First-principles data

Task: estimate the SevenNet-0 (machine-learned potential) result for GeNbTa [Fmmm] (+2% uniaxial deformation along [001]) (remark: without LO-TO splitting).
Answer: maximum zone-center phonon frequency (no LO-TO splitting) 243 cm^-1

Q: What does DFT-PBEsol give for AsBaHgRb [F-43m]?
A: The hole eff. mass (directional harmonic avg.) is 0.381 m_e, the Voigt–Reuss–Hill shear modulus is 16.45 GPa, the Hill Young's modulus EH is 41.28 GPa, the elastic constant C11 is 45.49 GPa and the elastic constant C12 is 19.25 GPa.

Task: estimate the DFT (r2SCAN) result for Co2ZnGe2 [P-3m1].
Answer: E_form -0.02 eV/atom

Q: What does DFT (r2SCAN) give for AsCs2Li4Sb [Pmm2]?
A: The minimum optical phonon frequency ω_min at the Γ point (imaginary modes negative) is 29.08 cm^-1.

Q: What does DFT-PBEsol give for CInY2 [R-3m]?
A: The E_form is -0.45 eV/atom.

Q: What does DFT (r2SCAN) give for AsMg2PSb2Si2 [C2]?
A: The electron band mass is 0.23 m_e.

Q: What does hybrid DFT (HSE06) give for Ir2MoSi2 [P-3m1] (remark: without LO-TO splitting)?
A: The maximum zone-center phonon frequency (no LO-TO splitting) is 359 cm^-1.

Task: estimate the DFT-PBEsol result for LaRh2Zn4 [I4/mmm].
Answer: average volume per atom 15.9 Å³/atom

Task: estimate the DFT (r2SCAN) result for CrFeCoSn [F-43m] (remark: doubtful: the cells may be in different spin or electronic states, so their differences needn't come from the stated change).
Answer: average volume per atom 14.5 Å³/atom

Q: What does hybrid DFT (HSE06) give for Cd2CsKPo2S [Cm] (biaxially strained by +2.4% in the (001) plane)?
A: The average volume per atom is 39.0 Å³/atom.

Task: estimate the DD-r2SCANH result for InNaS2 [R-3m].
Answer: calculated min. direct gap 3.527 eV

Q: What does rSCAN give for Al2AsSb [P-4m2] (biaxially strained by -2.4% in the (001) plane)?
A: The E_strain is 10.19 meV atom⁻¹ and the half-trace of the in-plane stress tensor (compression negative) is -2.661 GPa.